DFT results

## ordered HfCuSn0.5Si0.5As0.5P0.5 (#24)
GGA-PBEsol results
enthalpy of mixing ΔH_mix from the P-4m2 end members Hf2Cu2SnSiAs2 and Hf2Cu2SnSiP2: 4.938 meV atom⁻¹

## ordered HfCuSn0.5Si0.5As0.75P0.25 (#42)
GGA-PBEsol results
enthalpy of mixing ΔH_mix from the P-4m2 end members Hf2Cu2SnSiAs2 and Hf2Cu2SnSiP2: 2.711 meV atom⁻¹